hexagonal Ge2Sb2Te5 (space group P-3m1) | r²SCAN+rVV10 (remark: doubtful: it includes the strain energy of another functional's geometry) | formation energy: -0.08 eV/atom; vs measured: formation enthalpy = -96.16 kJ/mol, or -0.1107 eV/atom (layered tetradymite-like, 298 K, silver-saturated, extrapolated from 455-505 K, EMF of galvanic cells)
ZrMoO₅ (space group No. 107) | LAK (remark: doubtful: it includes the strain energy of another functional's geometry) | formation energy: -2.69 eV/atom
Ti₃Co₃GeSi₂ (space group No. 174) | WC (remark: doubtful: it includes the strain energy of another functional's geometry) | formation energy: -0.79 eV/atom
Ni₃Ag₃Sn₂ (space group No. 6) | DFT-r2SCAN (remark: doubtful: it includes the strain energy of another functional's geometry) | formation energy: 0.07 eV/atom
SiCO₄ (space group No. 4) | WC (remark: doubtful: it includes the strain energy of another functional's geometry) | formation energy: -1.86 eV/atom
Fe2SSe (space group P21/m) | DFT-PBE | formation energy: -0.17 eV/atom
TiMoCr₂C₂ (space group No. 99) | DFT (LDA) (remark: doubtful: it includes the strain energy of another functional's geometry) | formation energy: -0.35 eV/atom
Na₂La₂V₃O₁₀ (space group No. 139) | PBE+U | formation energy: -2.88 eV/atom
InGaSe3 (space group P63/mmc) | WC (remark: doubtful: it includes the strain energy of another functional's geometry) | formation energy: -0.36 eV/atom
Ni₂GeSi (space group No. 123) | AM05 (remark: doubtful: it relaxed to a cell whose proportions differ from the given one's by over 8%) | formation energy: -0.32 eV/atom
RuGe (space group No. 194), NiAs-type before relaxation | DFT-PBEsol | formation energy: -0.13 eV/atom
In4AlPAs4 (space group I4mm) | rSCAN (remark: doubtful: it includes the strain energy of another functional's geometry) | formation energy: -0.14 eV/atom
InAlO₃ (space group No. 146) | LAK (remark: doubtful: it includes the strain energy of another functional's geometry) | formation energy: -2.51 eV/atom
SnSiGe₂ (space group No. 115) | LAK | formation energy: 0.10 eV/atom
SOD-MgO | DFT-PBE | formation energy: -2.55 eV/atom; vs measured: MgO (NaCl type, Fm-3m): formation enthalpy = -601.7 kJ/mol (298 K)
ZrSnS₂Se₂ (space group No. 6) | DFT (LDA) | formation energy: -0.93 eV/atom
NaMgAlSe₃ (space group No. 15) | DFT-PBEsol | formation energy: -0.87 eV/atom
SrPCl (space group No. 107) | DFT-PBEsol | formation energy: -0.89 eV/atom
Ga₃InO₆ (space group No. 8) | DFT-PBE | formation energy: -1.68 eV/atom
rutile WO2 (space group P42/mnm) | DFT-r2SCAN (remark: doubtful: it includes the strain energy of another functional's geometry) | formation energy: -2.02 eV/atom; vs measured: WO2 (P21/c): formation enthalpy = -590 kJ/mol, or -2.04 eV/atom (298 K)
CaHfPt₂ (space group No. 38) | DFT-PBE (remark: doubtful: it includes the strain energy of another functional's geometry) | formation energy: -0.82 eV/atom
InGaAl2Sb4 (space group P-4m2) | RPBE | formation energy: -0.17 eV/atom
Sr₂ZrSnO₆ (space group No. 127) | TPSS (remark: doubtful: it includes the strain energy of another functional's geometry) | formation energy: -2.84 eV/atom
BaSr₂Sn₃O₉ (space group No. 123) | DFT-r2SCAN (remark: doubtful: it includes the strain energy of another functional's geometry) | formation energy: -2.49 eV/atom